Sr4CaZn (space group P4/mmm), (101) face, 11.5 Å thick / v2-sregTM / computed E_gap: 0.00 eV
FrYPo2 (space group P6_3/mmc), neutral hydrogen interstitial, 32-atom host supercell / r2SCAN (remark: doubtful: the moment doesn't fit the electron count, so bands are partly filled on this k-mesh) / total spin magnetic moment of the cell: 0.778 Bohr magnetons / maximum local spin moment: 0.224 Bohr magnetons
NbWSe4 (space group Pmma) / HSE06+D3(BJ) / mean atomic volume: 19.6 Å3/atom
PuOs2Si2 (space group I4/mmm), (100) surface, 4.1 Å film / LDA / electronic DOS in a window of about ±0.2 eV centered on the Fermi energy: 1.990 states/eV per atom / spin polarization near the Fermi level: 59.80 %
TiCo2NiSi2 (space group Pmn21), (100) surface, 3.6 Å film / r2SCAN (remark: doubtful: the gap is so narrow that the bands may be crossed or inverted) / computed E_g^dir: 0.230 eV
orthorhombic perovskite zinc metagermanate, magnesium-on-germanium substitution, 1 in every 8 substituted / LDA (remark: doubtful: it includes the strain energy of another functional's geometry) / substitutional energy: 1.04 eV
Al5P2Sb3 (space group R3m), (11-20) surface, 6.2 Å film / HSE03 / electron affinity (EA): 4.88 eV
YLu3Sc4In4O2 (space group Amm2) / PBEsol (remark: doubtful: it relaxed to a cell whose proportions differ from the given one's by over 8%) / formation energy per atom: -1.22 eV atom⁻¹
Si7Ge2Sn5 (space group P1), neutral missing tin atom (site 1 of 5), 42-atom host supercell / r2SCAN / computed occupied-unoccupied gap: 0.000 eV
Si2GeSn (space group R-3m), B substituting for Si (next to 3 Ge and 1 Sn), 1 in 16 / r²SCAN+rVV10 / substitutional energy: 1.18 eV
LaIr2Ge (space group I4_1/amd) / MACE-MPA-0 (machine-learned potential) / arithmetic mean of the Voigt and Reuss shear moduli: 42.90 GPa / Hill-averaged Young's modulus: 116.8 GPa / elastic stiffness coefficient c11: 190.4 GPa / elastic stiffness coefficient c12: 96.02 GPa / elastic stiffness coefficient c13: 120.8 GPa / elastic stiffness coefficient c33: 220.1 GPa
CaCoSb2 (space group P4/nmm), Au substituting for Co, 1 in 8 / TASK (remark: doubtful) / electronic DOS in a window of about ±0.4 eV centered on the Fermi energy: 0.521 states/eV per atom / total spin magnetic moment of the cell: 8.439 Bohr magnetons
Au3Ag2 (space group I4/mmm), neutral silver self-interstitial, Ag-rich limit, 25-atom supercell / PET-OMat-S (machine-learned potential) / E_f: 3.33 eV
Nb2B3 (space group Cmcm) / HSE06 / computed E_gap: 0.00 eV
BaCa2Br6 (space group P-31m) / HSE06 / computed E_g^dir: 5.904 eV
Ba4Mg2RhCu (space group P-6m2), silver-on-copper substitution, 1 in every 4 substituted / r2SCAN / unit-cell edge length a: 4.676 Å / unit-cell parameter c: 17.57 Å / mean dopant-site bond length (CN = 3): 2.794 Å / change in cell volume per atom: 0.756 %
VW3 (space group Fm-3m), (110) face, 4.4 Å thick / LDA (remark: doubtful) / electronic DOS in a window of about ±0.2 eV centered on the Fermi energy: 1.163 states/eV per atom
Hf10PtSb5 (space group C2), neutral H interstitial, 32-atom cell / HISS / electronic DOS in a window of about ±0.4 eV centered on the Fermi energy: 0.409 states/eV per atom
Sc5Sn3 (space group P6_3/mcm), germanium-on-tin substitution, doped with 8.33% germanium / BEEF-vdW / electronic DOS in a window of about ±0.4 eV centered on the Fermi energy: 0.781 states/eV per atom
Ca3AsClBr2 (space group P4/mmm) / r2SCAN / unit-cell edge length a: 5.828 Å / unit-cell parameter c: 5.939 Å
UCo3 (space group C2/m) / PBEsol / electronic DOS in a window of about ±0.4 eV centered on the Fermi energy: 1.606 states/eV per atom
BiSbSi2O7 (space group C2) / PBEsol / static relative permittivity: 18.7
Cr8Co (space group C2/m) / PBEsol+DMFT / maximum PM-phase persistent d-shell moment: 0.839 Bohr magnetons / largest instantaneous d-shell magnetic moment: 1.981 Bohr magnetons / quasiparticle mass renormalization: 1.683
In5AlAs6 (space group P31m), (10-10) face, 19.1 Å thick / r2SCAN / VBM depth below vacuum: 5.12 eV